{"formula": "half-Heusler HfCoBi", "sg": "F-43m", "xc": "HSE", "calculated energy band gap [eV]": 1.24}
{"formula": "Ca2HfS4", "sg": "Cmmm", "case": "carriers: electrons", "xc": "derived from a calculation of masses (PBEsol's bands fitted to HSE06's, without spin-orbit coupling)", "HSE06 limited electron DOS mass [m_e]": 0.73}
{"formula": "YTiO3Cl", "sg": "C2/m", "xc": "r²SCAN", "net magnetic moment μ [Bohr magnetons per atom]": 0.00}
{"formula": "Li2PbS2", "sg": "P-3m1", "xc": "HSE", "calculated energy band gap [eV]": 2.39}
{"formula": "LiCuAl2", "sg": "Cmmm", "xc": "r²SCAN", "cell volume per atom [Å³/atom]": 15.2}
{"formula": "AcSbSe", "sg": "P4/nmm", "xc": "r²SCAN", "cell volume per atom [Å³/atom]": 30.7}
{"formula": "Sr3Hg6Cd5Te2", "sg": "R-3m", "xc": "r2SCAN+rVV10", "E_form [eV/atom]": -0.61}
{"formula": "alpha-lithium azide", "xc": "HSE", "calculated energy band gap [eV]": 5.07}
{"formula": "barium gallate", "sg": "I-4", "xc": "GGA-PBEsol", "E_form [eV/atom]": -2.23}
{"formula": "Y2MgRu2", "sg": "I4/mmm", "xc": "r²SCAN", "density [g/cm3]": 6.38, "energy above the convex hull of competing phases [meV atom⁻¹]": 196, "cohesion energy [eV/atom]": 4.60, "DOS(E_F) [per eV per atom]": 0.53}
{"formula": "IrSiAs3", "sg": "P21", "xc": "r²SCAN", "cell volume per atom [Å³/atom]": 18.5}
{"formula": "Li4SrAs2", "sg": "R-3m", "xc": "r²SCAN", "E_form [eV/atom]": -1.00}
{"formula": "NaRhS2", "sg": "R-3m", "xc": "HSE", "calculated energy band gap [eV]": 2.09}
{"formula": "YP2O6F", "sg": "I-42d", "xc": "r²SCAN", "ε_s": 5.8}
{"formula": "BaSrS2", "sg": "R-3m", "xc": "a calculation of effective masses (r2SCAN on HSE06's structure, without spin-orbit coupling)", "effective hole mass m_h* along the direction of smallest mass [m_e]": 0.96, "m_h* along the heaviest direction [m_e]": 1.04, "VB1–VB2 splitting at the VBM [eV]": 0.02, "min[E_CB2(k) − E_CB1(k)] for k near the CBM (r2SCAN) [eV]": 2.85, "minimum splitting between the top two valence bands near the VBM [eV]": 0.00}
{"formula": "CsTlSn2Te4", "sg": "I222", "xc": "r2SCAN+rVV10", "cell volume per atom [Å³/atom]": 36.9}
{"formula": "KCu2VS4", "sg": "Ama2", "xc": "r2SCAN+rVV10", "net magnetic moment μ [Bohr magnetons per atom]": 0.00}
{"formula": "guanajuatite (bismuth(III) selenide)", "case": "temperature: 300, bands: hse06, carriers: electrons, doping: 19", "xc": "strained cells' stresses (r2SCAN+D4)", "P-wave modulus M as provided to AMSET [GPa]": 44}
{"formula": "Lu2(O2)F4", "sg": "P-1", "xc": "r²SCAN", "ε_s": 10.9}
{"formula": "Sr3Au2O6", "sg": "Pmmm", "xc": "r²SCAN", "density [g/cm3]": 7.19, "energy above the convex hull of competing phases [meV atom⁻¹]": 30, "cohesion energy [eV/atom]": 4.53}
{"formula": "Cs3RhClF5", "sg": "Cm", "xc": "r2SCAN+rVV10", "density [g/cm3]": 4.57, "cohesion energy [eV/atom]": 3.89}
{"formula": "NaInSnO4", "sg": "Imma", "case": "temperature: 300", "xc": "PET-MAD, anharmonic (SCPH), static frequency at 300 K, on a structure that the potential relaxed and DFT didn't", "static ω(Γ) of the lowest optical branch at T = 300 K (SCPH, MLIP) [cm-1]": 84}
{"formula": "NbRe", "sg": "Pm-3m", "xc": "r²SCAN", "E_form [eV/atom]": -0.36}
{"formula": "NpTcB4", "sg": "Cmmm", "xc": "r²SCAN", "maximum local moment m_max [μB]": 2.82, "J_s [T]": 0.00, "magnitude of the spin polarization at the Fermi level [%]": 0.0, "magnetic energy difference ΔE = E_other − E_FM (lowest-energy other order) [meV per magnetic atom]": -23}
{"formula": "PbMgF6", "sg": "R-3", "xc": "r²SCAN", "density [g/cm3]": 5.23, "energy above the convex hull of competing phases [meV atom⁻¹]": -34, "cohesion energy [eV/atom]": 3.98}
{"formula": "TlGeBr3", "sg": "R-3", "xc": "r²SCAN", "net magnetic moment μ [Bohr magnetons per atom]": 0.00}
{"formula": "Li2Ca3Hf8N12", "sg": "R-3m", "xc": "r2SCAN+rVV10", "second-largest principal plasma energy ħω_p as a fraction of the largest": 1}
{"formula": "TlP2N3F2", "sg": "P321", "xc": "HSE", "calculated energy band gap [eV]": 5.64}
{"formula": "MoTc2Al", "sg": "Fm-3m", "xc": "r²SCAN", "E_form [eV/atom]": -0.30}
{"formula": "RbNi2CoO6", "sg": "P-31m", "xc": "r2SCAN+U", "E_form [eV/atom]": -1.15}
{"formula": "Li3ZnSbO5", "sg": "Cm", "case": "element: Sb", "xc": "PBEsol, harmonic", "lowest non-acoustic phonon frequency at Γ using the PBEsol functional (negative values denote imaginary modes) [cm-1]": 120, "highest Γ-point phonon frequency without LO-TO splitting (PBEsol) [cm-1]": 628, "PBEsol frequency of the softest cell-doubling mode (negative values denote imaginary modes) [cm-1]": 35, "GGA-PBEsol frequency of the leading phonon instability (negative, 0 if absent) [cm-1]": 0, "PBEsol highest phonon frequency ω_max [cm-1]": 737, "centroid of the PBEsol phonon density of states [cm-1]": 349}
{"formula": "PbInBr3", "sg": "Cmcm", "xc": "r²SCAN", "density [g/cm3]": 5.34, "energy above the convex hull of competing phases [meV atom⁻¹]": 3, "cohesion energy [eV/atom]": 2.78}